Y2Co17 (R-3m): theory against experiment

Lattice constant c. Calculations give 12.1 Å with DFT (r2SCAN). Measurements give 12.19 Å (rhombohedral) and 12.192 Å (Th2Zn17 type).

Band gap. Calculations give 0.00 eV with DFT (r2SCAN) and 0.00 eV with DFT (PBE). In the lab it is 0 eV (Th2Zn17 type, metallic, no gap).

Lattice constant a. Calculations give 8.265 Å with DFT (r2SCAN). In the lab it is 8.344 Å (rhombohedral) and 8.34 Å (Th2Zn17 type).